When a Ga dangling bond with three N back-bonds plus an added Cl atom near the interface between SiO2 and the polar faces of Al0.25Ga0.75N (cation-polar (0001) Al0.25Ga0.75N/SiO2 interface #1, site 0.6 Å into Al0.25Ga0.75N) is calculated with HISS (remark: one site in one model; the site was built around H, so may be tight; a lower structure may be missing; the passivant doesn't stay bonded at the defect; the defect moves or rebonds away from this site; not checked against measurements), the final-minus-initial energy of the passivation reaction, exchanging atoms with molecular Cl2, at E_F = E_v + E_g/2 of Al0.25Ga0.75N is -1.36 eV and the passivation reaction energy (negative if exothermic) from HCl, releasing 1/2 H2, Fermi level at mid-gap of Al0.25Ga0.75N is -0.34 eV.